- H-covered Si(110) with one adatom bound to each topmost Si, etch step (*Si)(*SiH)SiI2 → the surface without it + SiI2(g) (SiI2 leaving; once the site has reacted with 1 HI), 1.25 nm² cell: r²SCAN+rVV10 outward dipole moment of the cell at the TS relative to the unreacted surface 0.00 e Å, change in supercell dipole along the outward surface normal, from the pre-reaction surface to the post-reaction surface free of gaseous products 0.21 e Å